1. Ba2CaIn2O6 (I4/mmm): DFT (r2SCAN) shear modulus G 45.4 GPa, elastic modulus 120 GPa, transverse contraction ratio 0.32, density ρ 6.05 g/cm^3, B 107 GPa, A_U 1.1
2. BaCoF5 (No. 19): r²SCAN+U shear modulus G 23.8 GPa, elastic modulus 60.3 GPa, transverse contraction ratio 0.27, density ρ 4.92 g/cm^3, B 38.9 GPa, A_U 1.6
3. vacancy-ordered double perovskite Cl6Cs2Zr: r²SCAN+rVV10 shear modulus G 8.2 GPa, elastic modulus 21.0 GPa, transverse contraction ratio 0.28, density ρ 3.45 g/cm^3, B 15.6 GPa, A_U 0.41; vs measured: density 3.33 g/cm³ (cubic)
4. AlMg4Sr (No. 51): DFT (r2SCAN) shear modulus G 24.4 GPa, elastic modulus 59.0 GPa, transverse contraction ratio 0.21, density ρ 2.22 g/cm^3, B 33.5 GPa, A_U 0.82
5. Co3Fe5 (No. 166): DFT (r2SCAN) shear modulus G 121 GPa, elastic modulus 304 GPa, transverse contraction ratio 0.25, density ρ 8.31 g/cm^3, B 206 GPa, A_U 0.35
6. FeRuSi2 (No. 123): DFT (r2SCAN) shear modulus G 106 GPa, elastic modulus 281 GPa, transverse contraction ratio 0.32, density ρ 7.79 g/cm^3, B 263 GPa, A_U 0.93
7. K3O4V (No. 121): DFT (r2SCAN) shear modulus G 9.4 GPa, elastic modulus 26.1 GPa, transverse contraction ratio 0.38, density ρ 2.40 g/cm^3, B 37.8 GPa, A_U 0.42
8. SrPtGe2 (Cmcm): DFT (r2SCAN) shear modulus G 34.0 GPa, elastic modulus 89.8 GPa, transverse contraction ratio 0.32, density ρ 8.18 g/cm^3, B 81.5 GPa, A_U 0.27
9. MgPd9V2 (No. 123): DFT (r2SCAN) shear modulus G 66.3 GPa, elastic modulus 176 GPa, transverse contraction ratio 0.33, density ρ 10.2 g/cm^3, B 168 GPa, A_U 1.3
10. BiIn8Mg2 (No. 123): DFT (r2SCAN) shear modulus G 7.5 GPa, elastic modulus 21.3 GPa, transverse contraction ratio 0.42, density ρ 6.72 g/cm^3, B 41.8 GPa, A_U 0.36
11. Ag3Sb (No. 59): DFT (r2SCAN) shear modulus G 19.2 GPa, elastic modulus 53.4 GPa, transverse contraction ratio 0.39, density ρ 9.50 g/cm^3, B 83.5 GPa, A_U 0.41; vs measured: Ag3Sb (dyscrasite, Pmm2): density 9.74 g/cm³
12. Al3AuSc4 (No. 123): DFT (r2SCAN) shear modulus G 39.4 GPa, elastic modulus 103 GPa, transverse contraction ratio 0.30, density ρ 4.92 g/cm^3, B 88.0 GPa, A_U 4.8
13. GeN2OSi (No. 8): DFT (r2SCAN) shear modulus G 82.9 GPa, elastic modulus 202 GPa, transverse contraction ratio 0.22, density ρ 3.78 g/cm^3, B 118 GPa, A_U 0.72
14. Ag7Ca3Ga2 (No. 166): DFT (r2SCAN) shear modulus G 15.9 GPa, elastic modulus 44.1 GPa, transverse contraction ratio 0.39, density ρ 6.73 g/cm^3, B 67.1 GPa, A_U 2.2
15. Sr2Pt4Al5 (Fmmm): DFT (r2SCAN) shear modulus G 24.9 GPa, elastic modulus 67.8 GPa, transverse contraction ratio 0.36, density ρ 7.89 g/cm^3, B 74.9 GPa, A_U 2.1
16. BiSb3Sn4 (No. 221): r²SCAN+rVV10 shear modulus G 29.2 GPa, elastic modulus 75.2 GPa, transverse contraction ratio 0.29, density ρ 7.48 g/cm^3, B 58.8 GPa, A_U 1.9
17. LaO6TeTi (No. 149): DFT (r2SCAN) shear modulus G 52.3 GPa, elastic modulus 139 GPa, transverse contraction ratio 0.33, density ρ 5.44 g/cm^3, B 129 GPa, A_U 0.98
18. C4Ta5Ti (No. 12): DFT (r2SCAN) shear modulus G 136 GPa, elastic modulus 348 GPa, transverse contraction ratio 0.28, density ρ 13.1 g/cm^3, B 264 GPa, A_U 0.18
19. Co2Zn20Zr (No. 227): DFT (r2SCAN) shear modulus G 67.1 GPa, elastic modulus 169 GPa, transverse contraction ratio 0.26, density ρ 7.84 g/cm^3, B 116 GPa, A_U 0.06
20. CPV2 MAX phase (No. 194): DFT (r2SCAN) shear modulus G 164 GPa, elastic modulus 400 GPa, transverse contraction ratio 0.22, density ρ 5.46 g/cm^3, B 237 GPa, A_U 0.31; vs measured: density 5.38 g/cm³
21. As3Ca2HfPt7 (No. 119): DFT (r2SCAN) shear modulus G 45.6 GPa, elastic modulus 124 GPa, transverse contraction ratio 0.36, density ρ 12.8 g/cm^3, B 145 GPa, A_U 0.04
22. F6GeRh (No. 2): DFT (r2SCAN) shear modulus G 26.4 GPa, elastic modulus 64.5 GPa, transverse contraction ratio 0.22, density ρ 4.89 g/cm^3, B 36.2 GPa, A_U 4.9
23. BiGe2HfO8 (No. 119): DFT (r2SCAN) shear modulus G 74.8 GPa, elastic modulus 197 GPa, transverse contraction ratio 0.32, density ρ 7.39 g/cm^3, B 178 GPa, A_U 1.4
24. FeHf2Si2 (No. 12): DFT (r2SCAN) shear modulus G 105 GPa, elastic modulus 256 GPa, transverse contraction ratio 0.22, density ρ 9.95 g/cm^3, B 154 GPa, A_U 0.30